First-principles data

hexagonal Co3Mn [P63/mmc] was studied in PBEsol, where its ρ_calc equals 9.44 g/cm^3, its energy above the lowest-energy combination of other phases equals 62 meV/atom and its total density of states (TDOS) at EF equals 1.12 per eV per atom.
BiW2O7 [P2/c] was studied in r2SCAN+U, where its ρ_calc equals 8.59 g/cm^3, its energy above the lowest-energy combination of other phases equals 36 meV/atom and its total density of states (TDOS) at EF equals 0.13 per eV per atom.
Within r²SCAN, CoGaGe2 [R-3m] is found to have a ρ_calc of 6.84 g/cm^3, an energy above the lowest-energy combination of other phases of 94 meV/atom, a cohesion energy of 3.84 eV/atom and a total density of states (TDOS) at EF of 0.30 per eV per atom.
YTiN [C2] was studied in r²SCAN, where its ρ_calc equals 5.07 g/cm^3, its energy above the lowest-energy combination of other phases equals 64 meV/atom, its cohesion energy equals 5.85 eV/atom and its total density of states (TDOS) at EF equals 0.44 per eV per atom.